Simulation summary

- yttrium-doped wurtzite Al0.67Sc0.33N (8.33% of cation sites), (0001) layer biaxially strained by 0%, one quasi-random Al28Sc16Y4N48 structure, one polar domain: DFT-PBEsol (remark: not checked against measurements) piezoelectric constant e33 2.80 C/m², piezoelectric constant e31 -0.77 C/m², piezoelectric constant e15 -0.27 C/m², piezoelectric constant e31,f of a clamped film -2.90 C/m²